First-principles data

crystal & case & method & remark & segregation energy from a substitutional site in bulk CuAl2 (negative if bound) [eV] \\
\hline
substitutional Mg on the Al sublattice at the Σ5 (310)/[001] STGB in θ-CuAl₂ & substituting for Al 2.3 Å from the boundary plane, one solute atom per 0.91 nm² & DFT-r2SCAN & not checked against measurements & 0.06 \\